compound & space group & method & remark & result \\
\hline
La2AgGaS5 & Cmc21 & DFT (r2SCAN) & - & single-crystal elastic constant C11 145 GPa; single-crystal elastic constant C12 47.4 GPa; single-crystal elastic constant C13 49.5 GPa; single-crystal elastic constant C22 77.7 GPa; single-crystal elastic constant C23 47.8 GPa; single-crystal elastic constant C33 105 GPa \\
trigonal VBr2 & P-3m1 & r²SCAN+U+rVV10 & - & ⟨V_Bader⟩(V) 12.1 Å3; ⟨V_Bader⟩(Br) 32.3 Å3 \\
monoclinic C11H17Cl3O4 & P21 & r²SCAN+rVV10 shifted to the HSE06 gap & - & index of refraction at 589 nm along a principal axis tilted 33° from a 1.57; principal refractive index at 589 nm (axis inclined 29° to c) 1.65; refractive index at 589 nm for light polarized along b 1.66 \\
tetragonal ordered Hf0.5Ti2.5Ru2 & P4/mmm & DFT (r2SCAN) & - & bulk elastic modulus 186 GPa \\
LaRu2CP & Cmcm & DFT (r2SCAN) & - & Re εr at 633 nm wavelength 5.2; imaginary relative permittivity (2nk) at 633 nm 17 \\
orthorhombic HgBaCs2Sb2 & Pmc21 & r²SCAN+rVV10 & - & calculated bandgap 0.18 eV \\
tetragonal AlFe2 & I41/amd & DFT (r2SCAN) & - & L* value 79; CIELAB a* 3; CIE 1976 b* coordinate 5; C* value in CIELAB color space 5 \\
orthorhombic ZnRbSbTe3 & Cmcm & r²SCAN+rVV10 & - & calculated Eg^SOC 0.00 eV \\
stenonite (Sr2AlCO3F5) & - & r²SCAN shifted to the HSE06 gap & - & optical absorption edge at 1 μm⁻¹ (direct transitions only) 7.95 eV; calculated absorption onset relative to the band gap 0.37 eV; optical absorption edge at 10 μm⁻¹ (direct transitions only) 8.84 eV; α_direct at λ = 589 nm 0.00 per μm; ideal solar cell efficiency η (thickness L = 0.5 μm, direct absorption) 0.0 % \\
monoclinic SbP5 & P21/m & DFT (r2SCAN) & - & antimony electric field gradient (Vzz) -11.5 ×10²¹ V/m²; Sb quadrupolar asymmetry parameter ηQ 0.89; modulus of the antimony nuclear quadrupole coupling e²Qq/h 151 MHz; highest NQR transition frequency for Sb 40.7 MHz \\
BaPtZn3 & Cmcm & DFT (r2SCAN) & - & width of the energy range where the principal components of Re ε differ in sign 0.00 eV; mean interband ε″ (800–2500 nm) 36 \\
triclinic IrRhNi3 & P-1 & DFT (r2SCAN) & - & calculated bandgap 0.00 eV \\
monoclinic Pr2SbO5F & P21/c & DFT (r2SCAN) & 4f levels left out & dE_g/dP 51.6 meV/GPa; calculated hydrostatic deformation potential of the gap (dE_g/dlnV) -7.91 eV; calculated dE_g^dir/d ln V -7.31 eV; incompressibility K 153 GPa \\
monoclinic WRaF6 & C2/m & r²SCAN+U & - & magnetic moment 0.25 μ_B/atom \\
orthorhombic Ba3PN & Pmc21 & r²SCAN+rVV10 & - & single-crystal elastic constant C11 66.1 GPa; single-crystal elastic constant C12 29.1 GPa; single-crystal elastic constant C13 40.5 GPa; single-crystal elastic constant C22 32.0 GPa; single-crystal elastic constant C23 20.3 GPa; single-crystal elastic constant C33 40.4 GPa \\
LiSr2TcN4 & P21/m & DFT (r2SCAN) & - & r²SCAN bandgap excluding SOC 1.70 eV \\
La2CoN2 & I4/mmm & DFT (r2SCAN) & - & magnetic moment 0.00 μ_B/atom \\
GeIrS3 & P21/m & r²SCAN+rVV10 & - & Ge–S nearest-neighbor distance 2.32 Å; Ir–S nearest-neighbor distance 2.37 Å \\
Bi2CoAlO6 & R3 & hybrid DFT (HSE06) & - & calculated minimum direct band gap 3.34 eV; calculated Eg^SOC 3.07 eV \\
MnCo3H4 & Pm-3m & DFT (r2SCAN) & - & magnetic moment 0.88 μ_B/atom \\
CaLaMg2Ag4 & R-3m & DFT (r2SCAN) & - & calcium electric field gradient (Vzz) 0.26 ×10²¹ V/m²; Ca quadrupolar asymmetry parameter ηQ 0.00; modulus of the calcium nuclear quadrupole coupling e²Qq/h 0.252 MHz; highest NQR transition frequency for Ca 0.054 MHz; lanthanum electric field gradient (Vzz) 3.60 ×10²¹ V/m²; La quadrupolar asymmetry parameter ηQ 0.00 \\
cubic Pt5Pu & F-43m & DFT (r2SCAN) & - & average Pu Bader charge 1.75 e; average Pt Bader charge -0.35 e \\
monoclinic UTl3I2F6 & C2/m & r²SCAN+U & - & U–F nearest-neighbor distance 2.07 Å; Tl–F nearest-neighbor distance 2.87 Å; Tl–I nearest-neighbor distance 3.40 Å \\
orthorhombic Ga5Pd3Ba2 & Ibam & DFT (r2SCAN) & - & ε2^inter(0.5 eV) 96; ε2^inter(0.75 eV) 63; ε2^inter(1 eV) 45; ε2^inter(1.25 eV) 32; ε2^inter(1.5 eV) 22; ε2^inter(2 eV) 13 \\
orthorhombic SnRh6Ti5 & Immm & DFT (r2SCAN) & - & fractional change in magnetic moment per fractional change in volume 0.88; incompressibility K 202 GPa \\
rhombohedral ordered In0.5Al0.5Sb & R3m & r²SCAN+rVV10 & - & mn* parallel to the (001) plane 0.15 m_0; electron effective mass along the c axis 0.15 m_0 \\
trigonal Bi2AuAgSr2 & P3m1 & hybrid DFT (HSE06) & - & calculated Eg^SOC 0.00 eV \\
orthorhombic Ga4AuY & Cmcm & DFT (r2SCAN) & - & width of the energy range where the principal components of Re ε differ in sign 0.00 eV; mean interband ε″ (800–2500 nm) 58 \\
monoclinic LuEuF5 & C2/c & DFT (r2SCAN) & - & b-axis electron effective mass 0.55 m_0; electron effective mass perpendicular to the bc plane 0.60 m_0; electron effective mass along the c axis 0.62 m_0 \\
Y5Bi3 & Pnma & r²SCAN+rVV10 & - & bulk elastic modulus 63 GPa \\
tetragonal MnCu2Rb2S4 & P42/mcm & DFT (r2SCAN) & - & atomic volume 22.5 Å^3/atom \\
Y2FeRhGa4 & Amm2 & DFT (r2SCAN) & - & bulk resistivity times mean free path along the axis where the product is largest 42.9 ×10⁻¹⁶ Ω m² \\